compound, space group, theory, bulk modulus B0 [GPa], experiment
Ti5AlBi, I4/mmm, r2SCAN, 94, -
Y2Ni3Si6, P-3m1, r2SCAN, 133, -
Sc7Pd39BeAlSn8, Imm2, r2SCAN, 145, -
NiZn3, P6_3/mmc, r2SCAN, 134, -
CaPb2O2Br2, Pnma, r²SCAN+rVV10, 19, -
ZnTiN2, Pmc21, r²SCAN+rVV10, 171, -
CsVN2, Fd-3m, r2SCAN, 116, -
Ni2ZnGaGe2, R3m, PBEsol, 124, -
AgGa4As3Se2, I-4m2, r²SCAN+rVV10, 68, -
Li3Cu(C6H4O3N)4·4H2O, P1, r²SCAN+D4, 24, -
AcWN3, R3m, r2SCAN, 167, -
diamond-cubic germanium, Fd-3m, r²SCAN+rVV10, 74, bulk modulus 77 GPa (298 K)